At the r2SCAN+rVV10 level, Cs<sub>2</sub>PdS<sub>2</sub> (Immm) shows a volume of 28.5 Å³/atom.
At the HSE06, on the structure from r2SCAN level, Rb2Zn(N3)4 (Pca21) shows an electronic permittivity in HSE06 of 2.58.
At the PBEsol against the same mixture level, NiAs-type IrTe (compare: mixture) shows an energy in PBEsol above the mixture of its competing phases of 308 meV per atom.
At the r2SCAN meta-GGA level, La<sub>2</sub>MgSn<sub>2</sub> (P4/mbm) shows a phonon-limited resistivity at 300 K of 71.2 μΩ cm.
According to r2SCAN meta-GGA, niobium tin carbide MAX phase has a volume of 15.9 Å³/atom.
At the r2SCAN, with a core hole level, LaAuSb<sub>2</sub> (P4/nmm) (element: Au) shows a mean Au 4f7/2 binding energy with a core hole of 84.13 eV and a range of the Au 4f7/2 binding energies over the sites of 0.00 eV.
According to r2SCAN meta-GGA, NbIr4ZnB4 (P1, triclinic) has a volume of 11.5 Å³/atom.
According to r2SCAN meta-GGA, CH<sub>2</sub>N<sub>2</sub> (P2<sub>1</sub>) has a volume of 8.9 Å³/atom.
According to r2SCAN meta-GGA, Sr<sub>3</sub>CaPt (Pm-3m) has a net magnetic moment of 0.00 μB/atom.
At the PBE0 level, Ac<sub>2</sub>MgZrO<sub>6</sub> (P2<sub>1</sub>/m) shows a band gap by PBE0 of 6.16 eV.
At the HSE06 hybrid DFT level, SrTe<sub>3</sub> (P-42<sub>1</sub>m) shows a calculated least direct gap of 1.51 eV.
At the r2SCAN, for the best-conducting or the mean polarisation level, Li<sub>2</sub>Mg<sub>2</sub>In (R3m) shows an energy of the lowest plasmon for the best-conducting or the mean polarisation of 11.13 eV.
According to G0W0@r2SCAN (with r2SCAN's spin-orbit coupling added), Li<sub>2</sub>MgSnTe<sub>4</sub> (I-42m) has a calculated least direct gap by G0W0 with spin-orbit coupling of 2.14 eV and a calculated excess of the least direct gap over the band gap by G0W0 with spin-orbit coupling of 0.04 eV.
According to r2SCAN meta-GGA, MgPt<sub>5</sub>Si (P4/mmm) has a plasma energy in r2SCAN of 5.45 eV, a resistivity at 300 K of a square wire 8 nm wide in r2SCAN of 21.5 μΩ cm, a phonon-limited resistivity at 77 K by Ziman's formula in r2SCAN of 2.62 μΩ cm, a rise of the phonon-limited resistivity with temperature at 300 K of 0.35 % per K, a Drude lifetime of the electrons at 300 K in r2SCAN of 12.0 fs and a ratio of the highest to the lowest resistivity by direction in r2SCAN of 1.07.
At the r2SCAN meta-GGA level, Hf<sub>2</sub>AuBe<sub>2</sub> (P4/mbm) shows a formation energy of -0.45 eV/atom.
According to r2SCAN, of the electrons alone, at long wavelengths, RbLiPdAs2 (Cmcm, orthorhombic) has a refractive index of 3.463 and a birefringence of 1.306.